{"compound": "Ag at the Σ7 (321)[-111] symmetric tilt grain boundary in fcc Ir", "system": "substituting for Ir, 1.21 solute atoms per nm²", "method": "r²SCAN", "d_min(Ag-Ir) [Å]": 2.63, "net Bader charge of the Ag solute atom [e]": 0.19, "grain boundary expansion relative to the clean boundary, measured along the boundary normal [Å]": 0.03}